DFT results

Task: estimate the PET-OMat-S (machine-learned potential) result for Ge₇Si₅ (P3m1).
Answer: compression modulus 69 GPa

Q: What does PBEsol give for intermetallic Ni₂GaBi (Pmc2₁) (+2.4% uniaxial strain along [001])?
A: The cell volume per atom is 15.9 Å³/atom.

Task: estimate the PBE result for ordered InAl₀.₅Ga₀.₅MgO₄ (Pm) (+3% uniaxial strain along [001], other dimensions held).
Answer: calculated VBM–CBM gap 1.97 eV

Task: estimate the RPBE result for SnTiSi2O8 (Pmmm).
Answer: direction-averaged hole mass mh (harmonic mean) 1.935 m_e

Task: estimate the PBEsol result for low kalsilite (AlKO₄Si) (-1% biaxial strain in the (0001) plane) (remark: without LO-TO splitting).
Answer: maximum zone-center phonon frequency (no LO-TO splitting) 1098 cm^-1

Task: estimate the LDA result for intermetallic TiTaRu₂ (Fm3̄m) (remark: without LO-TO splitting).
Answer: maximum zone-center phonon frequency (no LO-TO splitting) 217 cm^-1

Task: estimate the GFN1-xTB (tight binding) result for intermetallic Ru₁₁Ni (P6̄m2).
Answer: softest optical mode frequency at q = 0 (negative if unstable) 26.12 cm^-1

Task: estimate the r²SCAN result for NTeZr₂ (Pmm2) (+1.5% biaxial strain in the (100) plane).
Answer: DOS within ~0.2 eV of EF 0.553 states/eV per atom

Q: What does PBE0 give for zinc-blende AlP (F-43m) (+1.6% biaxial strain in the (110) plane)?
A: The calculated VBM–CBM gap is 3.01 eV.
As measured, unstrained AlP (F-43m) has a band gap of 2.5 eV (0 K).

Task: estimate the RPBE result for intermetallic RuNiAl₂ (P4mm).
Answer: DOS within ~0.4 eV of EF 0.472 states/eV per atom

Task: estimate the r²SCAN+rVV10 result for CN₂TaV₂ (Amm2).
Answer: calculated VBM–CBM gap 0.00 eV

Q: What does PBEsol give for GeHfO₆Si (P2)?
A: The CBM effective mass is 0.64 m_e.

Task: estimate the HSE06@PBE result for a sheet of PtSSe (+4.8% biaxial strain in its plane) (remark: doubtful).
Answer: VBM depth below vacuum 6.38 eV

Q: What does r²SCAN give for ordered Ba₀.₅Sr₀.₅TiO₃ (Cm) (+4.5% shear strain between [100] and [010])?
A: The energy relative to the unstrained structure is 3.741 meV per atom and the shear stress is 2.506 GPa.

Task: estimate the LDA result for lutetium orthotantalate (I4̄m2).
Answer: elastic tensor component C13 137.2 GPa, elastic tensor component C33 214.9 GPa, elastic tensor component C44 21.41 GPa, ν (Hill average) 0.385, polycrystalline longitudinal elastic wave velocity vl 5.469 km/s and vt (polycrystal) 2.363 km/s

Task: estimate the MACE-MPA-0 (machine-learned potential) result for ordered Cd₀.₇₅Hg₀.₂₅Se (Pm).
Answer: cell volume per atom 30.5 Å³/atom

Q: What does PBE give for RbLaTi2S6 (P4/mmm)?
A: The E_f is -1.48 eV atom⁻¹.

Task: estimate the PBE result for Ga5P3As2 (Imm2).
Answer: direction-averaged hole mass mh (harmonic mean) 0.174 m_e

Task: estimate the WC result for intermetallic CoFe (Pm3̄m).
Answer: total magnetic moment per atom 2.22 Bohr magnetons per atom
In experiments on it, the saturation moment per atom is 2.5 μB (0 K).

Task: estimate the PBEsol result for antifluorite Mg2Sn (Fm-3m) (on the lattice of Mg2Pb).
Answer: polycrystalline longitudinal elastic wave velocity vl 4.526 km/s, vt (polycrystal) 2.725 km/s and Debye characteristic temperature from elastic data 300.7 K
In the lab, unstrained Mg2Sn (Fm-3m) shows a Debye temperature of 240 K.

Q: What does HSE06 give for Bi2O2Se (I4/mmm)?
A: The calculated minimum direct band gap is 2.005 eV.

Task: estimate the HSE06 result for ordered Mg₀.₅Zn₀.₅S₀.₇₅Se₀.₂₅ (P3m1).
Answer: calculated minimum direct band gap 3.067 eV

Q: What does PBEsol give for intermetallic Mn₂CoNi (Pmmm) (remark: not the ground state)?
A: The cell volume per atom is 10.3 Å³/atom.

Task: estimate the PBE result for Al4B3P7 (Cm) (remark: doubtful).
Answer: CBM effective mass 0.34 m_e